Computed values

Compound	System	Theory	Remark	Reaction enthalpy at 298 K [eV]
reaction Co(iPr-amd)2(g) + Si2Cl6(g) → CoSi2(s) + 6 C2H4(g) + 4 HCN(g) + 6 HCl(g)	iPr-amd: N,N'-diisopropylacetamidinate	ωB97M(2) with measured sublimation enthalpies and rev-vdW-DF2's formation energy of the solid	the same calculation in ωB97M-V missed its lab check	13.32
reaction Cu(hfac)(cod)(g) + 2 Al(CH3)3(g) → CuAl2(s) + cod(g) + CHCCHCCF2(g) + 2 HCHO(g) + 4 CH3F(g) + 1/2 H2(g)	cod: 1,5-cyclooctadiene, hfac: hexafluoroacetylacetonate	ωB97M(2) with measured sublimation enthalpies and rev-vdW-DF2's formation energy of the solid	the same calculation in ωB97M-V missed its lab check	6.78
reaction WF6(g) + 3 chd(g) → W(s) + 3 C6H6(g) + 6 HF(g)	chd: 1,3-cyclohexadiene	CCSD(T) with measured sublimation enthalpies	-	1.09
reaction 1/2 [ScI3]2(g) + 6 SiH2I2(g) → ScSi(s) + 5 SiHI3(g) + 7/2 H2(g)	-	CCSD(T) with measured sublimation enthalpies and rev-vdW-DF2's formation energy of the solid	-	1.11
reaction Mo((CH3)3CN)2(N(CH3)2)2(g) + 2 SiH3Cl(g) → MoSi2(s) + 2 (CH3)3CNH2(g) + 2 CH3NCH2(g) + H2(g) + 2 HCl(g)	-	ωB97M(2) with measured sublimation enthalpies and rev-vdW-DF2's formation energy of the solid	the same calculation in ωB97M-V missed its lab check	-0.05
reaction Pt(CH2CHCH2)2(g) + 1/2 O2(g) → Pt(s) + 2 CH2CCH2(g) + H2O(g)	-	ωB97M-V with measured sublimation enthalpies	this method missed its lab check	-1.27
the reaction TiI4(g) + 10 SiH2I2(g) → TiSi2(s) + 8 SiHI3(g) + 6 H2(g)	-	ωB97M(2) with measured sublimation enthalpies and rev-vdW-DF2's formation energy of the solid	the same calculation in ωB97M-V missed its lab check	-0.53
the reaction Ru(acac)3(g) + 15/2 O2(g) → Ru(s) + 6 CO2(g) + 9 CO(g) + 21/2 H2(g)	acac: acetylacetonate	ωB97M(2) with measured sublimation enthalpies	the same calculation in ωB97M-V missed its lab check	-22.87
reaction 5 MoH2Cp2(g) + 3/2 Si2H6(g) → Mo5Si3(s) + 10 CpH(g) + 9/2 H2(g)	-	ωB97M(2) with measured sublimation enthalpies and rev-vdW-DF2's formation energy of the solid	the same calculation in ωB97M-V missed its lab check	-2.53
reaction 2 NiCp2(g) + 3/2 [AlCl3]2(g) + 13/2 H2(g) → Ni2Al3(s) + 4 CpH(g) + 9 HCl(g)	-	ωB97M-V with measured sublimation enthalpies and rev-vdW-DF2's formation energy of the solid	this method missed its lab check	6.83
reaction Mo((CH3)3CN)2Cl2(g) + 2 Al(CH3)3(g) → Mo(s) + 2 Al(CH3)2Cl(g) + 2 CH3C(CH2)CH3(g) + 1/2 HCN(g) + 3/4 H2(g) + 3/4 N2(g) + 3/2 CH4(g)	-	ωB97M-V with measured sublimation enthalpies	this method missed its lab check	-1.67
reaction Cu(hfac)(cod)(g) + Al(CH3CH(CH2)CH3)3(g) → CuAl(s) + cod(g) + 1/3 CH3C(CH2)CH3(g) + 14/3 CH2CCH2(g) + 5/3 CO(g) + 1/3 H2O(g) + 6 HF(g)	cod: 1,5-cyclooctadiene, hfac: hexafluoroacetylacetonate	ωB97M-V with measured sublimation enthalpies and rev-vdW-DF2's formation energy of the solid	this method missed its lab check	8.59
reaction Rh(MeCp)(chd)(g) + 33/2 O3(g) → Rh(s) + C6H6(g) + 6 CO2(g) + 33/2 O2(g) + 9/2 H2O(g)	chd: 1,3-cyclohexadiene	ωB97M-V with measured sublimation enthalpies	this method missed its lab check	-67.91
deposition of one formula unit of solid TiSi from one Ti(C6H6)2(g) and 2 SiHCl3(g), releasing 2 C6H6(g), SiCl4(g) and 2 HCl(g)	-	CCSD(T) with measured sublimation enthalpies and rev-vdW-DF2's formation energy of the solid	-	0.02
reaction IrCl(CO)3(g) + Zn(C2H5)2(g) → Ir(s) + Zn(C2H5)Cl(g) + 1/2 C2H4(g) + 1/2 C2H6(g) + 3 CO(g)	-	ωB97M(2) with measured sublimation enthalpies	the same calculation in ωB97M-V missed its lab check	0.83
reaction Cu(acac)2(g) + chd(g) → Cu(s) + Hacac(g) + C6H6(g) + CH3C(CH2)OH(g) + CH2CO(g)	Hacac: acetylacetone (enol), acac: acetylacetonate, chd: 1,3-cyclohexadiene	ωB97M-V with measured sublimation enthalpies	this method missed its lab check	0.59